{"formula": "Ruddlesden-Popper Sr3Mn2O7 (001) surface", "xc": "DFT-r2SCAN", "VBM depth below vacuum [eV]": 3.63}
{"formula": "tetragonal LaAg2Bi2 (001) surface", "sg": "P4/nmm", "xc": "r2SCAN+rVV10", "surface formation energy [J m⁻²]": 0.49}
{"formula": "orthorhombic MnCoAl5", "sg": "Cmcm", "xc": "DFT-r2SCAN", "calculated density [g cm⁻³]": 4.20, "formation energy ΔEcp relative to the most competing phases [meV/atom]": 13, "cohesive energy Ec [eV atom⁻¹]": 4.01, "density of states at the Fermi energy [per eV per atom]": 0.31}
{"formula": "orthorhombic NaNi3O5", "sg": "Pnma", "xc": "DFT-r2SCAN", "heat of formation [eV atom⁻¹]": -1.21}